DFT results

Pt4Zn2CdAl (space group Amm2) was studied in DFT-r2SCAN, where its formation energy per atom equals -0.64 eV/atom. Mo3Ru2Ni (space group P-6m2) was studied in MACE-MPA-0 (machine-learned potential), where its formation energy per atom equals 0.10 eV/atom.